Calculated properties

Hf3Ti2S4Se6, neutral S vacancy (site 2 of 4) in a sheet, 30-atom cell, from the pure elements / hybrid DFT (HSE06) (remark: doubtful: it includes the strain energy of another functional's geometry) / formation enthalpy: 3.48 eV